Computed values

crystal & space group & theory & result \\
\hline
Ge1 S3 Tl2 & C2/m & r2SCAN+rVV10 & average partial charge on thallium by Bader partitioning 0.62 e; average partial charge on germanium by Bader partitioning 1.38 e; average partial charge on sulfur by Bader partitioning -0.87 e \\
Ag4 Au3 Ba2 In1 & P-4m2 & DFT (r2SCAN) & average partial charge on barium by Bader partitioning 1.34 e; average partial charge on silver by Bader partitioning -0.19 e; average partial charge on gold by Bader partitioning -0.74 e; average partial charge on indium by Bader partitioning 0.32 e \\
Bi2 Mg1 Mn1 O6 & R3 & r2SCAN+U & average partial charge on bismuth by Bader partitioning 1.95 e; average partial charge on magnesium by Bader partitioning 1.76 e; average partial charge on manganese by Bader partitioning 2.01 e; average partial charge on oxygen by Bader partitioning -1.28 e \\
C$_{13}$H$_{14}$Cl$_2$F$_6$N$_3$P & P-1 & r2SCAN+rVV10 & average partial charge on carbon by Bader partitioning 0.30 e; average partial charge on hydrogen by Bader partitioning 0.11 e; average partial charge on phosphorus by Bader partitioning 3.99 e; average partial charge on nitrogen by Bader partitioning -1.31 e; average partial charge on chlorine by Bader partitioning -0.23 e; average partial charge on fluorine by Bader partitioning -0.83 e \\